Formula  Symmetry  Method  Result
B7Co12Sc2  P-6  DFT-r2SCAN  average net Bader charge per Sc atom 1.66 e; average net Bader charge per Co atom -0.01 e; average net Bader charge per B atom -0.45 e
Ag5F12Ni2  C2/m  r2SCAN+U  bulk modulus divided by modulus of rigidity 4.00; longitudinal sound velocity vL 3.58 km s⁻¹; vt 1.55 km s⁻¹; average sound velocity 1.75 km s⁻¹; θ_Debye 217 K; minimum lattice thermal conductivity κ_min 0.65 W/m-K
Hf6NiAs2  P-62m  DFT-r2SCAN  unscreened intraband plasma energy 3.44 eV; lowest bare plasma energy over all polarisations 1.78 eV; position of the lowest plasmon resonance 18.71 eV; quasi-static Q_LSPR (−ε1/ε2) at 633 nm 0.07; solar-weighted absorptance of an optically thick sample 45 %; VLT (10 nm film) 25 %
Al2Ni4Sc3  C2/m  DFT-r2SCAN  width of the photon-energy range with hyperbolic dispersion 0.00 eV; average interband ε₂ between 800 and 2500 nm 33
Sr2Ru3O8  C2/m  DFT-r2SCAN  bandgap pressure coefficient αP -4.1 meV/GPa; computed band-gap deformation potential dE_g/d ln V 0.50 eV; computed hydrostatic deformation potential of the lowest direct gap (dE/d ln V) 0.32 eV; logarithmic volume derivative of the magnetic moment 0.41; hydrostatic bulk modulus 124 GPa
C14H11ClN2O  P-1  r2SCAN+rVV10  45 component of the elastic stiffness tensor in Voigt notation 0.4 GPa; 46 component of the elastic stiffness tensor in Voigt notation 0.9 GPa; 56 component of the elastic stiffness tensor in Voigt notation 0.6 GPa
CuAl  Cm  DFT-r2SCAN  optical reflectivity R at 450 nm 72 %; optical reflectivity R at 550 nm 70 %; optical reflectivity R at 633 nm 70 %; optical reflectivity R at 650 nm 70 %
CrNb14Ti  Cmmm  DFT-r2SCAN  ωp 5.47 eV; rms electron group velocity at EF 4.18 ×10⁵ m/s; bulk resistivity × electron mean free path 7.53 ×10⁻¹⁶ Ω m²; smallest intraband plasma frequency 4.51 eV; max. plasma freq. 6.62 eV; electrical resistivity times electron mean free path (ρ·λ) for transport along the best axis 5.24 ×10⁻¹⁶ Ω m²